DFT results

## hydroxylated (0001) surface of α-Al₂O₃ at a bridging OH coverage of 15.3 nm⁻², band of the bend of OH bonded to two Al (mixed with the bend of OH bonded to two Al and Hf; the highest in wavenumber of 4 such; one mode per cell) at the reacting site after the step O-H* + Hf(MeCp)2Me(OMe) → O-Hf(MeCp)2(OMe)* + CH4, 1.4 nm² surface cell
DFT-PBEsol results
remark: such values missed their lab check in r2SCAN+rVV10; the product may have lower forms
harmonic frequency: 1023 cm-1

## β-Si₃N₄(0001) surface with OH and NH densities of 6.0 and 6.0 nm⁻², respectively, reaction C4H12NOSi* + H* → C4H13NOSi at a full inhibitor layer of bis(dimethylamino)dimethylsilane (bound by SiMe2(NMe2)2 + H* → SiC4H12N* + C2H7N; 2.0 per nm²), surface cell area 1.50 nm²
r2SCAN+rVV10 results
remark: the slab has a lower form
d_TS(H–O) of the bond formed in the reaction: 1.96 Å
d_TS(N–Si) of the bond formed in the reaction: 3.34 Å
d_TS(N–H) of the bond cleaved in the reaction: 1.02 Å
d_TS(O–Si) of the bond cleaved in the reaction: 2.53 Å
lower bound for the imaginary normal-mode frequency of the first-order saddle point: 161 cm-1
ZPE correction to E_a: 0.00 eV

## Pd₂Si in No. 189, antisite Si on the Pd sublattice (Si_Pd), Pd 3g site
RPBE + defect scattering theory results
remark: not checked against measurements; the crystal distorts easily, so it may depend on the cell; may depend on the cell's size; may not be converged with the cell's size
average residual resistivity per at.% over crystal directions, dilute limit: 31.2 μΩ cm per at.%

## gaseous BiCl2(NEtMe)
PBE0-D3(BJ) results
shortest center-to-ligand Bi-Cl distance: 2.439 Å
longest Bi-Cl bond length, centre to ligand: 2.475 Å
Bi-N bond length (central atom to ligand): 2.110 Å
partial charge on the central Bi from IAO population analysis: 1.13 e
Bader charge of the central Bi atom: 1.53 e

## Mo(C₆H₆)₂ adsorbed on the clean Cu₂O(111) surface, 0.81 intact molecules per nm²
HSE06-D3//r2SCAN+rVV10 results
remark: not checked against measurements; at best metastable, as a reacted form is lower in r2SCAN+rVV10
binding energy to the surface (negative if bound): -1.46 eV

## ZnMe2 adsorbed on bare bixbyite In2O3(111), 0.56 intact molecules per nm²
ωB97M-V//r2SCAN+rVV10 results
remark: not checked against measurements; at best metastable, as a reacted form is lower in r2SCAN+rVV10
binding energy to the surface (negative if bound): -1.13 eV

## Be-doped rutile TiO₂ with 1 Be replacing Ti and 1 O vacancy per 12 formula units, configuration: lowest energy found, geometry: stress-free, space group: P1, axes: ideal rutile with a ≤ b, single domain, 0 K, fixed strain
DFT-PBEsol results
remark: the same calculation in r2SCAN+rVV10 missed its lab check; the cell is polar, so this may be a frozen ferroelectric's response; undoped rutile TiO2 comes out much too soft
effective k value along c over ±1 MV/cm: 189
induced polarization P_ind at E = 1 MV/cm (along c, stiffer polarity): 13.02 μC/cm²
dielectric energy density at 1 MV/cm along the stiffer of the ±c directions: 5.58 J/cm³
field-induced polarization at 1 MV/cm along c (softer field polarity): 20.26 μC/cm²
energy storage density at 1 MV/cm in the softer direction along the c axis: 7.90 J/cm³

## amorphous InGaZnO4 (cooled at 3 K/ps), O atom (bonded to 1 In, 1 Ga and 2 Zn; 2.89 Å from the defect) at an O vacancy holding one H (charge -1; as H on metal; the missing O was bonded to 1 Ga and 2 Zn; nearest metals Ga at 1.8 Å, Zn at 2.0 Å, Zn at 2.7 Å, Ga at 3.0 Å and Ga at 3.3 Å)
HSE06 on r2SCAN geometries results
remark: such values missed their lab check; a learned potential made the glass; metals trap two of the electrons, and in HSE06 such forms are almost never as stable as charge +1; includes a lasting rearrangement of the glass
NQCC C_Q for ¹⁷O: -2.39 MHz

## CsCl-type RuAl Σ3 (112)[1-10] symmetric tilt boundary with Ta replacing Al, segregant areal density 2.29 nm^-2
r2SCAN + Landauer transport results
remark: this method missed its lab check on pure metals' clean boundaries; may not be converged
change in specific resistance relative to the clean grain boundary: 0.079 fΩ m²
specific resistance (resistance × area): 0.734 fΩ m²
⟨R⟩, average electron reflection probability: 50.1 %
conductance per area from the Landauer formula: 0.6826 ×10¹⁵ S/m²

## amorphous TiO2 with 4.1 OH per nm², reaction [C4H9S]* + MoO2Cl2 → Cl* + [C4H9S]MoO2Cl at a full inhibitor layer of butanethiol (bound by BuSH + OH* → C4H9S* + H2O; 2.7 per nm²), 1.46 nm² cell
ωB97M-V//r2SCAN+rVV10 results
remark: not checked against measurements; in the adsorbed product the ligand only bridges to the surface; one patch of a glass that a learned potential made
reaction energy with the products still adsorbed, referenced to the separated reactants: -1.32 eV

## B-Ta₂O₅ in No. 15, P replacing O (P_O), Wyckoff position 8f, coordinated by 2 Ta at 1.92 Å on average, all Δμ = 0
r2SCAN with HSE06 band edges results
remark: a lower state may be missing; an unsure finite-size correction; not checked against measurements
midgap formation energy: 1.50 eV
favored charge state for the Fermi level at the gap center: 7 e

## ScN in No. 225, shear displacement of 1/2[110] across the (001) slip plane, glide plane in the 2.25 Å interlayer gap
DFT-r2SCAN results
length of the slip vector, b: 3.180 Å

## gaseous Fe(C2Me2)(CO)3⁺, quartet, cation of: (2-butyne)tricarbonyliron
r2SCAN-D4//ωB97X-D3(BJ) results
remark: a ground state's spin is unsure
electronic energy of the doublet relative to the quartet: -0.16 eV

## amorphous HfO₂ film surface with an areal OH density of 6.7/nm², tetrakis(dimethylamido)hafnium adsorbed on a full inhibitor layer of acetylacetone (enol) (bound by Hacac + OH* → C5H7O2* + H2O; 3.3 per nm²), supercell area 1.19 nm², p_gas = 10 Pa
transition-state theory on optB88-vdW//r2SCAN+rVV10 results
remark: not checked against measurements; one patch of a glass that a learned potential made; with estimated vibrations
log10(equilibrium coverage) of the molecularly adsorbed species at 250 °C, as a fraction of sites and with reactions neglected: -6.4

## diffusion of the Al self-interstitial in bulk Al3Sc
r2SCAN+rVV10 results
remark: the same calculation in r2SCAN missed its lab check
migration barrier E_m: 0.07 eV

## substitutional Cu at the Al site 2.1 Å below the Al/Co-terminated CoAl(110) surface
r2SCAN+rVV10 on rescaled rev-vdW-DF2 geometries results
remark: the same calculation in rev-vdW-DF2 missed its lab check on pure metals; the slab may have a lower magnetic state
ΔE_sub (Cu from Cu(s), Al to Al(s)): 2.08 eV
energy of the impurity at this site relative to the same kind of site 4.1 Å deep (negative means more stable here): 0.09 eV

## Co(CH₃N(CH₃)CH₂CHN(CH₃)CH₃)* → Co* + CH₃N(CH₃)CH₂CHN(CH₃)CH₃* on the Si-terminated CoSi₂(111) surface
r2SCAN+rVV10//rev-vdW-DF2 results
remark: the same calculation in rev-vdW-DF2 missed its lab check
activation energy from the adsorbed reactant: 0.78 eV

## amorphous oxide with a metal composition of In:Ga:Zn = 2:1:2, O atom (bonded to 2 Ga and 2 Zn; 2.99 Å from the defect) at interstitial H (charge +1; as a hydroxyl; nearest metals Ga at 2.3 Å, Ga at 2.3 Å, Zn at 2.7 Å, In at 2.8 Å and Zn at 3.0 Å)
HSE06 on r2SCAN geometries results
remark: such values missed their lab check; a learned potential made the glass
NQCC C_Q for ¹⁷O: 4.47 MHz

## gaseous Mo(iPrCp)2, name: bis(isopropylcyclopentadienyl)molybdenum
ωB97X-D3(BJ) results
zero-point energy correction: 9.229 eV

## gas-phase reaction GeMe3(OEt) → GeHMe3 + MeCHO
transition-state theory on ωB97M(2)//PBE0-D3(BJ) results
remark: not checked against measurements
lg(k∞/s⁻¹) at T = 200 °C: -16.0
lg(k∞/s⁻¹) at T = 300 °C: -10.9
lg(k∞/s⁻¹) at T = 400 °C: -7.3

## cyclo[CCCH₂CHCHCHCH₂CH] surface species on rhodium (211)
r2SCAN+rVV10//rev-vdW-DF2 results
remark: the same calculation in rev-vdW-DF2 missed its lab check; the slab's lower magnetic state isn't used
formation energy w.r.t. CH₄(g) + H₂(g): 7.52 eV

## amorphous-phase Si₄O₅N₂, reaction Si-N + H2O → Si-OH + H-N of one molecule with one Si-N bond, at one 1.76 Å bond picked as typical, with the attacked Si bonded to 3 O and 1 N, and the leaving N to 3 Si at angles of 111° and 119° to the bond, at the transition state
r2SCAN+rVV10 results
remark: a learned potential made the glass; the highest of 2 saddles
net Bader charge of the silicon atom under attack: 3.20 e
leaving N Bader charge: -2.14 e
q_Bader(O of the molecule): -1.34 e
net Bader charge on the transferring H: 0.55 e

## gaseous PCl(NEt2), name: chloro(diethylamido)phosphorus
ωB97M-V//ωB97X-D3(BJ) results
remark: not checked against measurements
EA_adiab: 1.28 eV

## gas-phase reaction Si(CH3)2(N(CH3)2)2 + C6H5OH → Si(CH3)2(OC6H5)(N(CH3)2) + HN(CH3)2, second reactant: a molecular model of a phenolic hydroxyl; surface modeled: an oxidised carbon mask, or a resist
ωB97M-V//ωB97X-D3(BJ) results
remark: not checked against measurements; part of the path wasn't followed, so the barrier may be higher
ΔH‡ (298 K, singlet path, vs. separated reactants): 44.3 kJ mol⁻¹